## zinc-blende SiGe (space group F-43m), B on Si's site next to a vacancy of Si, an ordered alloy, charge -1, spin 1, about Cs symmetry, nucleus: Si with 4 Ge at 2.40 to 2.42 Å, 2.42 Å from the atom with the most spin, mean of 2 alike
HSE06 hybrid DFT results
remark: the isotropic part lacks core polarization
²⁹Si isotropic hf coupling (A_xx + A_yy + A_zz)/3: -13.7 MHz
anisotropic ²⁹Si hyperfine constant b (A∥ = a + 2b): -3.00 MHz